Calculated properties

When the gas-phase dissociative ionization e⁻ + TiClBr3 → TiClBr2⁺ + Br + 2 e⁻ is calculated with ωB97M-V//ωB97X-D3(BJ) (remark: not checked against measurements), the thermodynamic threshold energy at 0 K is 11.86 eV.